Computed values

Al1 Cu1 I4 (space group I-4), In dopant on an Al site, 1 in 5 by AM05 → computed largest eigenvalue gap in the neighborhood of the Fermi level 1.926 eV, computed HOMO-LUMO gap 1.926 eV
F3 In1 Mn1 (space group Ama2) by optB88-vdW (remark: not the ground state) → net magnetic moment μ 1.00 Bohr magnetons per atom